DFT results

Crystal & Space group & Case & Theory & Remark & Result \\
\hline
TiMo$_{3}$Se$_{5}$Te$_{3}$ & Cm & +0.75% biaxial strain parallel to (100) & r2SCAN+D3(BJ) & - & longest distance from Mo to its first shell of neighbours 2.787 Å; strain normal to the (100) plane -0.403 % \\
TaMoRuCo$_{4}$Rh & Amm2 & +3% uniaxial strain parallel to [100] & DFT (r2SCAN) & - & longest distance from Mo to its first shell of neighbours 2.668 Å; mean transverse strain -0.687 % \\
Ta$_{5}$NbMo$_{6}$ & Immm & -3% biaxial strain parallel to (100) & DFT (r2SCAN) & - & longest distance from Mo to its first shell of neighbours 2.829 Å; strain normal to the (100) plane 3.401 % \\
MoPt$_{2}$ & Immm & 12 GPa & DFT (r2SCAN) & - & longest distance from Mo to its first shell of neighbours 2.759 Å; change in volume -3.652 % \\
Ca3MgMo4O16 & C2 & +4.5% shear strain between [001] and [010] & DFT (r2SCAN) & doubtful: a label or description may not fit the structure that was computed & longest distance from Mo to its first shell of neighbours 2.282 Å \\
MoNbAs$_{3}$ & C2/m & -1.6% biaxial strain parallel to (100) & DFT (r2SCAN) & - & longest distance from Mo to its first shell of neighbours 2.620 Å; strain normal to the (100) plane 0.703 % \\
MnP-type molybdenum monoarsenide & Pnma & +2% biaxial strain parallel to (001) & DFT (r2SCAN) & - & longest distance from Mo to its first shell of neighbours 2.686 Å; strain normal to the (001) plane -1.730 % \\
ZrMo$_{2}$SnSe$_{8}$ & P2/m & 4 GPa & r2SCAN+rVV10 & - & longest distance from Mo to its first shell of neighbours 2.575 Å; change in volume -7.892 % \\
MoN & Pnma & -1.6% uniaxial strain along [001] & DFT (r2SCAN) & - & longest distance from Mo to its first shell of neighbours 2.212 Å; mean transverse strain 0.374 % \\
TaMo$_{2}$W$_{3}$Al$_{2}$ & C2 & -1% biaxial strain parallel to (001) & DFT (r2SCAN) & - & longest distance from Mo to its first shell of neighbours 3.079 Å; strain normal to the (001) plane 0.561 % \\
V2MoO8 & C2/m & at 4 GPa & DFT (r2SCAN) & - & longest distance from Mo to its first shell of neighbours 1.909 Å; change in volume -2.224 % \\
MoPt$_{2}$Se$_{5}$Te & Cm & -0.75% uniaxial strain parallel to [010] & r2SCAN+rVV10 & - & longest distance from Mo to its first shell of neighbours 3.059 Å; mean transverse strain 0.230 % \\
TiMo$_{7}$ & Cmmm & -2% biaxial strain parallel to (100) & DFT (r2SCAN) & - & longest distance from Mo to its first shell of neighbours 2.724 Å; strain normal to the (100) plane 1.516 % \\
Nb$_{3}$Mo$_{13}$ & Amm2 & - & DFT (r2SCAN) & - & longest distance from Mo to its first shell of neighbours 2.772 Å \\
Mo4Cu3 & Fmmm & +2.4% uniaxial strain along [001] & DFT (r2SCAN) & - & longest distance from Mo to its first shell of neighbours 3.061 Å; mean transverse strain -0.752 % \\
Cr$_{4}$Mo$_{3}$ & C2/m & +2.25% biaxial strain parallel to (001) & DFT (r2SCAN) & - & longest distance from Mo to its first shell of neighbours 3.060 Å; strain normal to the (001) plane -1.800 % \\
Mo$_{2}$IrCo$_{5}$ & Amm2 & - & DFT (r2SCAN) & - & longest distance from Mo to its first shell of neighbours 2.670 Å \\
Nb10Mo & C2/m & at 6 GPa & DFT (r2SCAN) & - & longest distance from Mo to its first shell of neighbours 2.817 Å; change in volume -3.063 % \\
V$_{7}$Mo$_{2}$ & C2/m & +0.75% biaxial strain parallel to (100) & DFT (r2SCAN) & - & longest distance from Mo to its first shell of neighbours 2.638 Å; strain normal to the (100) plane -0.695 % \\
Mo$_{3}$SSe$_{5}$ & Cm & +1.5% biaxial strain parallel to (001) & r2SCAN+D3(BJ) & - & longest distance from Mo to its first shell of neighbours 2.541 Å; strain normal to the (001) plane -0.473 % \\
MoCo$_{5}$ & Cmmm & - & DFT (r2SCAN) & - & longest distance from Mo to its first shell of neighbours 2.582 Å \\
Ta$_{3}$MoSe$_{8}$ & Imm2 & +0.5% uniaxial strain parallel to [100] & r2SCAN+D3(BJ) & - & longest distance from Mo to its first shell of neighbours 2.556 Å; mean transverse strain -0.104 % \\
Zn$_{2}$MoO$_{4}$ & C2/c & +2.4% uniaxial strain parallel to [010] & DFT (r2SCAN) & - & longest distance from Mo to its first shell of neighbours 1.879 Å; mean transverse strain -0.441 % \\
TiMo4Al & C2/m & -0.75% uniaxial strain along [001] & DFT (r2SCAN) & - & longest distance from Mo to its first shell of neighbours 3.278 Å; mean transverse strain 0.213 % \\